At the r2SCAN-D4/SMD//B3LYP-D4 level, the aqueous cleavage of the Si-O bond of Si(OH)3-OGe(OH)3 (a cluster model of SiGe's oxide) by HO2⁻ (keeping its O-O bond) (3 further explicit waters, etchant at 1 mol/L, associative path) (remark: this method missed its lab check; the change with temperature is unreliable) shows a log10(k_Eyring/s⁻¹) per bond at 80 °C with 1 mol/L etchant of 4.6.

At the transition-state theory on RPBE//r2SCAN+rVV10 level, the etch step (*Si)2(*SiH)Si(OH) + HF(g) + HF(g) → (*Si)2SiF(OH) + *SiH2 + HF(g) (HF breaking the Si-Si dimer bond, with a second HF as the proton's relay) on Si(100)-(2×1) with mixed OH/H termination, one OH and one H on every dimer, all OH on a common side of the row (1.18 nm² cell) (remark: r2SCAN+rVV10 missed its lab check on barriers; a higher saddle may lie on the way; the surface is metastable, as it has a lower form) shows a log10 of the kinetic constant in s⁻¹ for the adsorbed molecule passing over the barrier at 25 °C of -14.6, a log10 of the kinetic constant in s⁻¹ for the adsorbed molecule passing over the barrier at 250 °C of -2.4 and a log10 of the kinetic constant in s⁻¹ for the adsorbed molecule passing over the barrier at 600 °C of 4.1.

At the LC-ωPBE-D3(BJ)/SMD//B3LYP-D4 level, the H3PO4-assisted reaction of H2O with SiH2(SiH3)-H (Si cluster model) that breaks the Si–H bond in aqueous solution (3 further explicit waters, etchant at 1 mol/L, direct path with no adduct) (remark: this method missed its lab check) shows an activation free energy at 25 °C (largest rise from the reactants or any earlier minimum) of 132.2 kJ/mol and a log10(k_Eyring/s⁻¹) per bond at 25 °C with 1 mol/L etchant of -10.4.

According to r²SCAN, a Zn atom (bonded to 4 O; 3.78 Å from the defect) at an O vacancy (charge +2; the missing O was bonded to 2 In and 1 Zn; nearest metals In at 2.3 Å, Zn at 2.6 Å, Zn at 2.8 Å, In at 2.9 Å and Zn at 3.2 Å) in amorphous In-Ga-Zn oxide (In:Ga:Zn = 2:1:2) (remark: such values missed their lab check; a learned potential made the glass) has a C_Q (e²qQ/h) of ⁶⁷Zn of 30.3 MHz and a quadrupolar asymmetry of 0.15.

At the RPBE//r2SCAN+rVV10 level, the reaction Si(HCOO)3* + HCOOH(g) → Si(HCOO)4* + H* (on O) at a top Si atom (originally bonded to 4 O) on amorphous SiO2 at a free-OH density of 1.4 nm⁻² (1.45 nm² cell) (remark: not checked against measurements; a state is an ion pair, not a neutral adsorbed molecule; a state may be metastable; another Si also takes a fifth neighbour, which the equation doesn't show; one patch of a glass that a learned potential made; the site is in a strained three-membered ring; the surface is metastable, as it has a lower form) shows a ΔE_uptake of the ligand of 0.37 eV.

According to rev-vdW-DF2, adsorbed N(CH3)2 on RhAl(110) (mixed Al/Rh termination, Cl precoverage 4.0 nm⁻²) (1.01 nm² cell) (remark: the layer rearranges into a higher form than its reference, and a lower one may exist) has a Bader net charge Q_ads of -0.58 e, an adsorption-induced work function shift Δφ of -0.22 eV and a highest harmonic vibrational frequency of the adsorbate of 2966 cm^-1.

At the G0W0@ωB97X-D3(BJ)//ωB97X-D3(BJ) level, gaseous SiH2(CF3) (name: dihydrido(trifluoromethyl)silicon) (remark: not checked against measurements) shows an electron binding energy of occupied level 7, numbered downward from the highest with degenerate levels taken together of 16.8 eV, an electron binding energy of occupied level 8, numbered downward from the highest with degenerate levels taken together of 17.1 eV, an electron binding energy of occupied level 9, numbered downward from the highest with degenerate levels taken together of 17.5 eV, an electron binding energy of occupied level 10, numbered downward from the highest with degenerate levels taken together of 20.0 eV, an electron binding energy of occupied level 11, numbered downward from the highest with degenerate levels taken together of 20.3 eV and an electron binding energy of occupied level 12, numbered downward from the highest with degenerate levels taken together of 23.5 eV.

According to rev-vdW-DF2, the reaction MoO2(acac)2* → MoO2(acac)* + acac* on Mo(110) precovered with 4.6 O per nm² (1.75 nm² cell, acac: acetylacetonate) (remark: this method missed its lab check on clean surfaces' barriers; DFT didn't follow the whole path; further bonds break past the saddle) has an energy barrier for the surface reaction from the adsorbed initial state of 0.95 eV, a TS energy vs. gas-phase reactant of -4.57 eV and a transition-state destabilisation relative to the clean surface, both energies referenced to the gas (positive = less stable) of 1.39 eV.

According to transition-state theory with Eckart tunneling on r2SCAN-D4//ωB97X-D3(BJ), the gas-phase protolysis TaH2Cp2(OH) + H2O → TaHCp2(OH)2 + H2 (remark: the same calculation in ωB97M-V missed its lab check on rates; part of the path wasn't followed, so the barrier may be higher) has a base-10 logarithm of the limiting high-pressure rate constant k∞ in cm³ molecule⁻¹ s⁻¹ at 100 °C of -23.1, a base-10 logarithm of the limiting high-pressure rate constant k∞ in cm³ molecule⁻¹ s⁻¹ at 200 °C of -21.1, a base-10 logarithm of the limiting high-pressure rate constant k∞ in cm³ molecule⁻¹ s⁻¹ at 300 °C of -19.7 and a base-10 logarithm of the limiting high-pressure rate constant k∞ in cm³ molecule⁻¹ s⁻¹ at 400 °C of -18.7.

At the RPBE on rescaled r2SCAN geometries level, an isolated 1.11 nm thick (110) slab of TaC (tantalum(IV) carbide) (Fm-3m) (7 atomic layers, 300 K, current along [001]) (remark: not checked against measurements) shows a ballistic Landauer conductance per unit width at μ − EF = -0.2 eV of 10.2 G₀/nm, a ballistic Landauer conductance per unit width at μ − EF = -0.1 eV of 9.86 G₀/nm, a ballistic Landauer conductance per unit width at μ − EF = +0.1 eV of 10.6 G₀/nm and a ballistic Landauer conductance per unit width at μ − EF = +0.2 eV of 10.7 G₀/nm.

At the r2SCAN on r2SCAN+rVV10 geometries level, a surface Ti atom (bonded to 5 O, and to N of the adsorbate; 0.7 Å below the adsorbate-free surface's top heavy atom) beside intact adsorbed N2H4 on bare (101) surface of anatase TiO2 (coverage 0.86 per nm²) (remark: less sure, as electrons probably drifted into a level that the hole pulls down) shows a Bader charge on Ti in the core-hole state, including the charge of the hole of 2.06 e.

At the TASK level, an O vacancy with added F near the interface of amorphous Al2O3 on SnO(001) (1.1 Å into the amorphous Al2O3 from interface 1) (remark: one site in one model; includes a wider rearrangement of the stack; the same calculation in HSE06 missed its lab check) shows a Fermi level position above the SnO VBM where the stable charge state changes between +1 and -1 of 0.14 eV.